First-principles data

TiReS4 (P-3m1), at 4 GPa
functional: hybrid DFT (HSE06)
computed VBM–CBM gap: 0.0 eV

SrCaSnP₂ (Cmc2₁), cell parameters taken from SrCaZnP₂
functional: hybrid DFT (HSE06)
computed VBM–CBM gap: 0.2 eV

MnPd₂Al₄ (R3̄m), cell parameters taken from MnNi₂Al₄
functional: HISS
computed VBM–CBM gap: 0.0 eV

MoRu₆Co (Cmm2), +1.6% uniaxial deformation along [010]
functional: DFT (PBEsol)
computed VBM–CBM gap: 0.0 eV

Mg₃SSe₂ (Immm)
functional: DD-RSH-CAM
computed VBM–CBM gap: 3.2 eV

C12H10Cl2CdN2O4 (P-1)
functional: HSE06+D3(BJ)
computed VBM–CBM gap: 3.9 eV

Sn₄Zr₄CN (C2/m)
functional: DFT (PBEsol)
computed VBM–CBM gap: 0.0 eV

TiZrVTe₆ (Cm), +1.6% biaxial (001) strain at constant perpendicular cell length
functional: hybrid DFT (HSE06)
computed VBM–CBM gap: 0.0 eV

C₄H₁₂I₄N₂ (P1̄)
functional: DD-r2SCANH
computed VBM–CBM gap: 3.8 eV

Hf₆MnAsP (P6̄), ferromagnetic (0001) sheets with alternating magnetization
functional: optPBE-vdW
computed VBM–CBM gap: 0.0 eV

ordered In₀.₂₅Ga₀.₇₅P (P3m1), -2% (101̄0) biaxial strain
functional: hybrid DFT (HSE06)
computed VBM–CBM gap: 1.5 eV

Nb₃TaVN₅ (Cm), -2% (001) biaxial strain
functional: DFT (PBEsol)
computed VBM–CBM gap: 0.0 eV

C₂ZnN₂S₂ (C2/m), under 0.5 GPa pressure
functional: DFT (LDA)
computed VBM–CBM gap: 1.1 eV

In₄BNP₄ (R3m), -3.6% strain along [0001], no Poisson relaxation
functional: hybrid DFT (HSE06)
computed VBM–CBM gap: 0.4 eV

C14H16N2S6 (P-1), at 4 GPa
functional: DD-r2SCANH
computed VBM–CBM gap: 1.8 eV

beryllia (P4₂/mnm)
functional: HSE06@PBE
computed VBM–CBM gap: 9.0 eV
lab value: BeO (wurtzite, P63mc): band gap 10.63 eV (77 K, direct)